First-principles data

* La10In3Sb3 in P-62m, neutral In_La (14-fold site), 32 atoms per supercell: DFT (PBEsol) average DOS within approximately ±0.4 eV of the Fermi level 1.132 states/eV per atom
* Ti5As2S in Pbam: r2SCAN meta-GGA volume per atom 16 Å³ per atom
* CaRu6P4 in P-6m2: HSE12 average DOS within approximately ±0.4 eV of the Fermi level 0.305 states/eV per atom
* 1T-TiS2 in P-3m1, Cd substituting for Ti, 1 in 9: DFT-LDA energy of substitution 5.0 eV
* Te2As2Se, Sb_Te in a sheet, substituted fraction x = 1/24: DFT (PBEsol) work function Φ 4.9 eV
* Zr4GaN3 in P63/mmc, neutral V_Zr (3-fold site), 48 atoms per supercell: r2SCAN meta-GGA average outward displacement of the defect's nearest neighbors 0.085 Å, largest displacement magnitude among host-lattice atoms 0.095 Å
* Zr4Nb2C3N3 in C2/m: vdW-DF3-opt1 average DOS within approximately ±0.4 eV of the Fermi level 0.268 states/eV per atom
* Sr4S3 in R-3m, (10-11) surface plane, thickness t = 7.3 Å: r2SCAN+SOC (remark: doubtful) average DOS within approximately ±0.2 eV of the Fermi level 0.468 states/eV per atom
* Sc5ZrP6 in C2/m, neutral V_P (site 2 of 2), 36-atom cell, μi = μi(pure element): HSE06 hybrid DFT (remark: doubtful: it includes the strain energy of another functional's geometry) ΔEf 3.5 eV
* K3NaAg2SbBi in Pm: DFT (PBEsol) mean bond length at the Na site for 15-fold coordination 3.818 Å, mean bond length at the K site for 15-fold coordination 3.821 Å
* Sc5SiTe5 in P-1: AM05 average DOS within approximately ±0.4 eV of the Fermi level 0.316 states/eV per atom
* Sc5GaN6 in C2/m, neutral V_N (site 2 of 2), 36-atom cell, μi = μi(pure element): r2SCAN meta-GGA ΔEf 3.6 eV
* MgLa4Cu in P4/mmm, Au_Mg, with 11.1% gold: r2SCAN meta-GGA cell parameter a 3.784 Å, c 12.85 Å, avg. dopant–NN distance (12 neighbors) 3.500 Å, lattice volume change on a per-atom basis -0.924 %
* Co2Pd3Ni in P3m1, (11-20) surface, 7.9 Å film: EAM (force field) surface energy per unit area 1.8 J m-2
* TlCdBr3 in Pnma, (001) surface, 15.2 Å film: WC ionization potential 6.2 eV
* Cu6TaNbSe8 in I-4m2, Sb_Se (next to 3 Cu and 1 Ta), substituted fraction x = 1/16: BEEF-vdW (remark: doubtful: it includes the strain energy of another functional's geometry) energy of substitution 1.9 eV
* NbMo6 in R-3m, (0001) surface plane, thickness t = 19.1 Å: r2SCAN meta-GGA work function Φ 4.0 eV
* BaIr2B2 in I4/mmm, neutral V_B, 25 atoms per supercell: TM average DOS within approximately ±0.4 eV of the Fermi level 0.397 states/eV per atom
* ZrNi4P2 in P42/mnm, neutral V_Zr, 28 atoms per supercell: HSEsol average DOS within approximately ±0.4 eV of the Fermi level 0.469 states/eV per atom
* La2Pd4Al3Si in P-4m2, Pt_Pd (site 2 of 3), substituted fraction x = 1/16: MS0 (remark: doubtful: it includes the strain energy of another functional's geometry) energy of substitution -0.5 eV
* In4Al3PAs6 in R3m, Sn_In (site 1 of 4), substituted fraction x = 1/12: r2SCAN meta-GGA (remark: doubtful) energy of substitution 1.4 eV
* BaFe2Al9 in P6/mmm, neutral V_Fe, 24 atoms per supercell: DFT-LDA average DOS within approximately ±0.4 eV of the Fermi level 0.434 states/eV per atom
* RhZnSb in F-43m: PET-OMat-S (machine-learned potential) formation energy -0.3 eV/atom
* TiAu2 in I4/mmm: OFR2 average DOS within approximately ±0.4 eV of the Fermi level 0.558 states/eV per atom, near-EF spin polarization 40.92 %, maximum site-projected spin moment 0.393 Bohr magnetons